First-principles data

Calculations on NiSi(001)/Si(001) interface with P substituted for Si (1.12 × 10¹⁴ atoms per square centimeter) with HSE06 (remark: the contact is strongly strained; an idealized interface; the same calculation in r2SCAN failed its lab check) yield a substitutional impurity energy in the bulk of the silicon, referenced to the principal interfacial site of 0.98 eV, an E(Si site, 3rd atomic layer of Si) − E(main interface site) of 0.14 eV, a ΔE (substituting for Si in Si atomic layer 2, relative to the main interface site) of -0.02 eV, a relative energy when substituting for Si in the first Si atomic layer (main interface site = 0) of 0.00 eV and an energy difference ΔE (Si site in the bulk-like region of NiSi minus main interfacial site) of 0.96 eV.
Calculations on molybdenum substitution for nickel at the NiGe(001)/Ge(001) interface (1.03 × 10¹⁴ atoms per square centimeter) with r2SCAN (remark: the contact is strongly strained; an idealized interface; this method failed its lab check) yield a substitutional impurity energy in the bulk of the germanium, referenced to the principal interfacial site of 2.50 eV, a ΔE vs. main interface site (Ni site, NiGe atomic layer 4) of 0.18 eV, a relative energy for Ni-site substitution in the 5th NiGe atomic layer (main interface site taken as zero) of 0.00 eV and an energy difference ΔE (Ni site in the bulk-like region of NiGe minus main interfacial site) of 0.62 eV.
With HSE06, we obtain for C_As at the Au(001)/GaAs(001) interface (1.56 × 10¹⁴ atoms per square centimeter) (remark: an idealized interface; the same calculation in r2SCAN failed its lab check on Si and Ge) an energy difference ΔE (As site in the bulk-like region of GaAs minus main interfacial site) of 0.65 eV, a ΔE vs. main interface site (As site, GaAs atomic layer 4) of 0.14 eV and a solute energy relative to the main interface site (substituted for As, second atomic layer on the GaAs side) of 0.00 eV.
Calculations on substitutional As on the Ge/Si site at the CoSi2(001)/Si0.5Ge0.5(001) interface (1.62 × 10¹⁴ atoms per square centimeter) with HSE06 (remark: a nearly equal site gives another shift; the contact is strongly strained; an idealized interface; the same calculation in r2SCAN failed its lab check) yield an energy difference ΔE (Ge site in the bulk-like region of Si0.5Ge0.5 minus main interfacial site) of 0.85 eV, a ΔE vs. main interface site (Si site, 3rd atomic layer of Si0.5Ge0.5) of 0.47 eV, a relative energy when substituting for Ge in the first Si0.5Ge0.5 atomic layer (main interface site = 0) of 0.02 eV, a relative energy when substituting for Si in the first CoSi2 atomic layer (main interface site = 0) of 0.00 eV and an energy difference ΔE (Si site in the bulk-like region of CoSi2 minus main interfacial site) of 0.54 eV.
Calculations on C54-TiSi2(111)//Si(001) interface, As on Si site (1.12 × 10¹⁴ atoms per square centimeter) with r2SCAN (remark: an idealized interface; this method failed its lab check) yield a substitutional impurity energy in the bulk of the silicon, referenced to the principal interfacial site of 0.85 eV, an E(Si site, 7th Si atomic layer) − E(main interface site) of 0.76 eV, an E(Si site, 3rd atomic layer of Si) − E(main interface site) of 0.40 eV, a relative energy when substituting for Si in the first Si atomic layer (main interface site = 0) of 0.04 eV, a layer-resolved impurity site energy, silicon site, atomic layer 2 of TiSi2 (C54 phase), vs. main interface site of 0.00 eV and an impurity energy on the silicon sublattice deep inside the C54-TiSi2 layer, measured from the main interface site of 0.35 eV.
Calculations on aluminum contact on germanium, Al(001)/Ge(001), with carbon replacing germanium at the interface (1.55 × 10¹⁴ atoms per square centimeter) with HSE06 (remark: another sort of site lies lower; an idealized interface; the same calculation in r2SCAN failed its lab check) yield a substitutional impurity energy in the bulk of the germanium, referenced to the principal interfacial site of 1.03 eV, an E(Ge site, 3rd atomic layer of Ge) − E(main interface site) of 0.86 eV, an E(X_Ge, interface) − E(X, main interface site) of 0.00 eV and an energy of the interstitial configuration at the interface, measured from the primary interface site of -0.85 eV.
Calculations on Te in place of Si at the interface of TiSi(101) on Si(001) (1.69×10¹⁴ per cm²) with r2SCAN (remark: a nearly equal site gives another shift; a lone dopant may differ; an idealized interface; this method failed its lab check) yield a substitutional impurity energy in the bulk of the silicon, referenced to the principal interfacial site of 1.29 eV, an E(Si site, 7th Si atomic layer) − E(main interface site) of 1.27 eV, an E(Si site, 3rd atomic layer of Si) − E(main interface site) of 0.65 eV, a ΔE (substituting for Si in Si atomic layer 2, relative to the main interface site) of 0.08 eV, a relative energy when substituting for Si in the first Si atomic layer (main interface site = 0) of 0.32 eV and a relative energy when substituting for Si in the first TiSi atomic layer (main interface site = 0) of 0.00 eV.
With r2SCAN, we obtain for Mg in place of Al or Ga at the interface of Al0.25Ga0.75As on GaAs(001) (1.56×10¹⁴ per cm²) an energy difference ΔE (Ga site in the bulk-like region of GaAs minus main interfacial site) of 0.00 eV, a relative energy ΔE (substituting for Ga in GaAs atomic layer 7, main interface site = 0) of 0.00 eV, a ΔE vs. main interface site (Ga site, 3rd atomic layer of GaAs) of 0.01 eV, a relative energy when substituting for Ga in the first GaAs atomic layer (main interface site = 0) of 0.00 eV, a solute energy relative to the main interface site (substituted for Al, second atomic layer on the Al0.25Ga0.75As side) of 0.03 eV and a solute energy relative to the main interface site (substituted for Ga, second atomic layer on the Al0.25Ga0.75As side) of 0.00 eV.
With r2SCAN, we obtain for Bi in place of Si at the interface of NiSi2(110) on Si(110) (1.59×10¹⁴ per cm²) (remark: an idealized interface; this method failed its lab check) an energy difference ΔE (Si site in the bulk-like region of NiSi2 minus main interfacial site) of 1.70 eV.
Calculations on In in place of Si at the interface of Er3Si5(0001) on Si(111) (1.3×10¹⁴ per cm²) with HSE06 (remark: an idealized interface; the same calculation in r2SCAN failed its lab check) yield a substitutional impurity energy in the bulk of the silicon, referenced to the principal interfacial site of 1.17 eV, an E(Si site, 3rd atomic layer of Si) − E(main interface site) of 0.61 eV, a ΔE (substituting for Si in Si atomic layer 2, relative to the main interface site) of 0.00 eV, a solute energy relative to the main interface site (substituted for Si, second atomic layer on the Er3Si5 side) of 0.10 eV and an energy difference ΔE (Si site in the bulk-like region of Er3Si5 minus main interfacial site) of -0.08 eV.
With HSE06, we obtain for Si in place of In at the interface of TiN(001) on InP(001) (1.43×10¹⁴ per cm²) (remark: an idealized interface; the same calculation in r2SCAN failed its lab check on Si and Ge) a ΔE vs. main interface site (In site, InP atomic layer 4) of 0.00 eV.
With r2SCAN, we obtain for Ni_W at the WSi2(110)/Si(111) interface (1.95 × 10¹⁴ atoms per square centimeter) (remark: another sort of site lies lower; the contact is strongly strained; a lone dopant may differ; an idealized interface; this method failed its lab check) an interstitial energy in the silicon interior with respect to the main interface site of 0.86 eV, a relative energy when substituting for Si in the first WSi2 atomic layer (main interface site = 0) of -1.10 eV, a solute energy relative to the main interface site (substituted for W, second atomic layer on the WSi2 side) of 0.00 eV and an energy difference ΔE (W site in the bulk-like region of WSi2 minus main interfacial site) of 1.15 eV.
With r2SCAN, we obtain for NiSi2(110)/Si(110) interface with Sb substituted for Si (1.59 × 10¹⁴ atoms per square centimeter) (remark: a nearly equal site gives another shift; an idealized interface; this method failed its lab check) an energy difference ΔE (Si site in the bulk-like region of NiSi2 minus main interfacial site) of 1.29 eV.
Calculations on substitutional Sb on the Si site at the Er3Si5(0001)/Si(111) interface (1.3 × 10¹⁴ atoms per square centimeter) with r2SCAN (remark: a lone dopant may differ; an idealized interface; this method failed its lab check) yield an energy difference ΔE (Si site in the bulk-like region of Er3Si5 minus main interfacial site) of -0.45 eV.
With r2SCAN, we obtain for the In0.5Al0.5P/In0.5Ga0.5P(001) heterojunction with an interfacial S_P defect (1.55 × 10¹⁴ atoms per square centimeter) an energy difference ΔE (P site in the bulk-like region of In0.5Ga0.5P minus main interfacial site) of -0.01 eV, a relative energy ΔE (substituting for P in In0.5Ga0.5P atomic layer 7, main interface site = 0) of 0.00 eV, a ΔE vs. main interface site (P site, 3rd atomic layer of In0.5Ga0.5P) of 0.04 eV, a relative energy when substituting for P in the first In0.5Ga0.5P atomic layer (main interface site = 0) of 0.01 eV, a solute energy relative to the main interface site (substituted for P, second atomic layer on the In0.5Al0.5P side) of 0.00 eV and an energy difference ΔE (P site in the bulk-like region of In0.5Al0.5P minus main interfacial site) of 0.00 eV.
With r2SCAN, we obtain for substitutional Pt on the Al site at the Al(001)/Si(001) interface (1.69 × 10¹⁴ atoms per square centimeter) (remark: the contact is strongly strained; an idealized interface; this method failed its lab check) a substitutional impurity energy in the bulk of the silicon, referenced to the principal interfacial site of 2.74 eV, a relative energy when substituting for Al in the first Al atomic layer (main interface site = 0) of 0.27 eV, a ΔE (substituting for Al in Al atomic layer 2, relative to the main interface site) of 0.00 eV and a substitutional impurity energy in the bulk of the aluminum, referenced to the principal interfacial site of 0.41 eV.
Calculations on Pt in place of W at the interface of WSi2(110) on Si(001) (1.12×10¹⁴ per cm²) with r2SCAN (remark: another sort of site lies lower; an idealized interface; this method failed its lab check) yield a substitutional impurity energy in the bulk of the silicon, referenced to the principal interfacial site of 1.88 eV, a relative energy when substituting for Si in the first Si atomic layer (main interface site = 0) of -0.24 eV, an E(X_Si, interface) − E(X, main interface site) of -0.38 eV, a solute energy relative to the main interface site (substituted for W, second atomic layer on the WSi2 side) of 0.00 eV and an energy difference ΔE (W site in the bulk-like region of WSi2 minus main interfacial site) of 2.57 eV.
With r2SCAN, we obtain for Si→P substitution at the TiC(111)∥4H-SiC(000-1) interface (3.05 × 10¹⁴ atoms per square centimeter) (remark: a nearly equal site gives another shift; an idealized interface; this method failed its lab check on Si and Ge) a substitutional site energy on the Si site in the interior of 4H-SiC, relative to the main interface site of 0.24 eV, a layer-resolved impurity site energy, silicon site, atomic layer 6 of SiC (4H polytype), vs. main interface site of 0.22 eV, an E(X_Si, fourth atomic layer of 4H-SiC) − E(X, main interface site) of 0.07 eV and an E(X_Si, second atomic layer, 4H-SiC) − E(main interface site) of 0.00 eV.
With HSE06, we obtain for Te in place of Si at the interface of Ti5Si3(0001) on Si(111) (1.95×10¹⁴ per cm²) (remark: another sort of site lies lower; the contact is strongly strained; a lone dopant may differ; an idealized interface; the same calculation in r2SCAN failed its lab check) a substitutional impurity energy in the bulk of the silicon, referenced to the principal interfacial site of 2.39 eV, an E(Si site, 3rd atomic layer of Si) − E(main interface site) of 1.06 eV, a relative energy when substituting for Si in the first Si atomic layer (main interface site = 0) of 0.00 eV and an energy difference ΔE (Si site in the bulk-like region of Ti5Si3 minus main interfacial site) of 0.82 eV.
Calculations on substitutional Sb at the SiO2/Si(001) interface, Si site, abrupt interface model (1.69 × 10¹⁴ atoms per square centimeter) with r2SCAN (remark: a nearly equal site gives another shift; energies inside the oxide are probably several eV too high; an idealized interface; this method failed its lab check) yield a substitutional impurity energy in the bulk of the silicon, referenced to the principal interfacial site of -0.13 eV, a relative energy ΔE (Si site, Si atomic layer 6, main interface site = 0) of -0.08 eV, an E(Si site, 3rd atomic layer of Si) − E(main interface site) of 0.00 eV, a ΔE (substituting for Si in Si atomic layer 2, relative to the main interface site) of 0.09 eV, a relative energy when substituting for Si in the first Si atomic layer (main interface site = 0) of 2.25 eV and an energy difference ΔE (Si site in the bulk-like region of SiO2 minus main interfacial site) of 4.99 eV.
With HSE06, we obtain for interfacial H interstitial, Sc3Si5(11-20) on Si(001) (1.12 × 10¹⁴ atoms per square centimeter) (remark: an idealized interface; the same calculation in r2SCAN failed its lab check) an interstitial energy in the silicon interior with respect to the main interface site of 1.85 eV, an energy of the interstitial configuration at the interface, measured from the primary interface site of 0.00 eV and an energy of an interstitial in Sc3Si5 away from the interface, relative to the main interface site of 0.16 eV.
With r2SCAN, we obtain for O as an interstitial at the interface of TiSi(111) on Si(001) (1.12×10¹⁴ per cm²) (remark: another sort of site lies lower; an idealized interface; this method failed its lab check) an interstitial energy in the silicon interior with respect to the main interface site of 0.79 eV, an energy of the interstitial configuration at the interface, measured from the primary interface site of 0.00 eV, an E(X_Si, interface) − E(X, main interface site) of -0.37 eV, an energy difference ΔE (Si site in the bulk-like region of TiSi minus main interfacial site) of 1.68 eV and an energy of an interstitial in TiSi away from the interface, relative to the main interface site of 1.99 eV.
Calculations on P substituting for Ge or Si at the Si0.5Ge0.5/Si(111) heterointerface (1.95 × 10¹⁴ atoms per square centimeter) with HSE06 (remark: the alloy is an ordered stand-in) yield a substitutional impurity energy in the bulk of the silicon, referenced to the principal interfacial site of 0.00 eV, an E(Si site, 3rd atomic layer of Si) − E(main interface site) of 0.00 eV, a ΔE (substituting for Si in Si atomic layer 2, relative to the main interface site) of 0.01 eV and an energy difference ΔE (Ge site in the bulk-like region of Si0.5Ge0.5 minus main interfacial site) of 0.11 eV.
Calculations on Al in place of Si at the interface of C49-TiSi2(010) on Si(001) (1.69×10¹⁴ per cm²) with HSE06 (remark: a nearly equal site gives another shift; the contact is strongly strained; an idealized interface; the same calculation in r2SCAN failed its lab check) yield a substitutional impurity energy in the bulk of the silicon, referenced to the principal interfacial site of 1.32 eV, an E(Si site, 3rd atomic layer of Si) − E(main interface site) of 0.71 eV, a relative energy when substituting for Si in the first Si atomic layer (main interface site = 0) of 0.00 eV, a substitutional site energy on the Si site in the first atomic layer of C49-TiSi2, relative to the main interface site of 0.17 eV and a ΔE(X_Si, bulk C49-TiSi2), referenced to the main interface site of 0.31 eV.
With HSE06, we obtain for substitutional S on the Si site at the NiSi(101)/Si(111) interface (1.95 × 10¹⁴ atoms per square centimeter) (remark: an idealized interface; the same calculation in r2SCAN failed its lab check) a substitutional impurity energy in the bulk of the silicon, referenced to the principal interfacial site of 3.26 eV, an E(Si site, 3rd atomic layer of Si) − E(main interface site) of 2.44 eV, a relative energy when substituting for Si in the first NiSi atomic layer (main interface site = 0) of 0.00 eV and an energy difference ΔE (Si site in the bulk-like region of NiSi minus main interfacial site) of 2.61 eV.
With r2SCAN, we obtain for substitutional S on the Si site at the MoSi2(001)/Si(110) interface (1.59 × 10¹⁴ atoms per square centimeter) (remark: the contact is strongly strained; an idealized interface; this method failed its lab check) an energy difference ΔE (Si site in the bulk-like region of MoSi2 minus main interfacial site) of 1.67 eV.
With HSE06, we obtain for substitutional Se at the SiO2/Si(110) interface, Si site, abrupt interface model (1.59 × 10¹⁴ atoms per square centimeter) (remark: another sort of site lies lower; energies inside the oxide are probably several eV too high; an idealized interface; this method failed its lab check) a substitutional impurity energy in the bulk of the silicon, referenced to the principal interfacial site of 1.33 eV, a relative energy when substituting for Si in the first Si atomic layer (main interface site = 0) of 0.00 eV, an E(X_O, interface) − E(X, main interface site) of -1.39 eV and an energy difference ΔE (Si site in the bulk-like region of SiO2 minus main interfacial site) of 7.84 eV.
Calculations on In in place of Al or Ga at the interface of Al0.25Ga0.75As on GaAs(001) (1.56×10¹⁴ per cm²) with r2SCAN yield an energy difference ΔE (Ga site in the bulk-like region of GaAs minus main interfacial site) of 0.03 eV, a relative energy ΔE (substituting for Ga in GaAs atomic layer 7, main interface site = 0) of 0.03 eV, a ΔE vs. main interface site (Ga site, 3rd atomic layer of GaAs) of 0.03 eV, a relative energy when substituting for Ga in the first GaAs atomic layer (main interface site = 0) of 0.02 eV, a solute energy relative to the main interface site (substituted for Al, second atomic layer on the Al0.25Ga0.75As side) of 0.03 eV and a solute energy relative to the main interface site (substituted for Ga, second atomic layer on the Al0.25Ga0.75As side) of 0.00 eV.
With HSE06, we obtain for Se in place of P at the interface of Au(001) on InP(001) (1.43×10¹⁴ per cm²) (remark: a lone dopant may differ; an idealized interface; the same calculation in r2SCAN failed its lab check on Si and Ge) an energy difference ΔE (P site in the bulk-like region of InP minus main interfacial site) of 0.84 eV, a ΔE vs. main interface site (P site, InP atomic layer 4) of 0.29 eV and a solute energy relative to the main interface site (substituted for P, second atomic layer on the InP side) of 0.00 eV.
With r2SCAN, we obtain for substitutional La at the SiO2/Si(001) interface, Si site, abrupt interface model (1.69 × 10¹⁴ atoms per square centimeter) (remark: energies inside the insulator are largely the cost of charging the slab; a lone dopant may differ; an idealized interface; this method failed its lab check) a substitutional impurity energy in the bulk of the silicon, referenced to the principal interfacial site of 2.32 eV, a relative energy ΔE (Si site, Si atomic layer 6, main interface site = 0) of 2.35 eV, an E(Si site, 3rd atomic layer of Si) − E(main interface site) of 2.44 eV, a relative energy when substituting for Si in the first Si atomic layer (main interface site = 0) of 0.28 eV, an E(X_Si, interface) − E(X, main interface site) of 0.00 eV and an energy difference ΔE (Si site in the bulk-like region of SiO2 minus main interfacial site) of 2.82 eV.
With r2SCAN, we obtain for Si in place of Ge at the interface of GeO2 on Ge(001) (1.55×10¹⁴ per cm²) (remark: energies inside the oxide are probably several eV too high; an idealized interface; this method failed its lab check) a substitutional impurity energy in the bulk of the germanium, referenced to the principal interfacial site of 3.83 eV, a relative energy ΔE (Ge site, Ge atomic layer 6, main interface site = 0) of 3.83 eV, an E(Ge site, 3rd atomic layer of Ge) − E(main interface site) of 3.82 eV, a relative energy when substituting for Ge in the first Ge atomic layer (main interface site = 0) of 2.00 eV, an E(X_Ge, interface) − E(X, main interface site) of 0.00 eV and an energy difference ΔE (Ge site in the bulk-like region of GeO2 minus main interfacial site) of 0.03 eV.
Calculations on the Si-on-Si0.75Ge0.25(001) heterojunction with S incorporated on an interfacial Ge or Si lattice site (1.66 × 10¹⁴ atoms per square centimeter) with r2SCAN (remark: the alloy is an ordered stand-in) yield an energy difference ΔE (Si site in the bulk-like region of Si0.75Ge0.25 minus main interfacial site) of 0.09 eV, an energy difference ΔE (Ge site in the bulk-like region of Si0.75Ge0.25 minus main interfacial site) of -0.01 eV, a ΔE (replacing Ge in Si0.75Ge0.25 atomic layer 6, with respect to the main interface site) of -0.01 eV, a ΔE vs. main interface site (Ge site, 3rd atomic layer of Si0.75Ge0.25) of 0.00 eV, a solute energy relative to the main interface site (substituted for Ge, second atomic layer on the Si0.75Ge0.25 side) of 0.00 eV and a relative energy when substituting for Si in the first Si0.75Ge0.25 atomic layer (main interface site = 0) of 0.05 eV.